Calculated properties

CdMg6O8Zn in Cm by HSE06@PBE => calculated band gap Eg 3.76 eV
(010) AlIn2N4Sc surface in Cm, 8.6 Å thin film by HSEsol => calculated band gap Eg 2.03 eV
(001) Bi2Ca surface in Cmcm, 4.5 Å thin film by DFT-r2SCAN => calculated band gap Eg 0.00 eV [measured: bulk Bi2Ca (Cmcm): band gap = 0 eV (a metal, no gap)]
GaAlPSb, (11-20) film, about 8 Å thick (on the ordered crystal's own axes) by HSE06@PBE => calculated band gap Eg 1.74 eV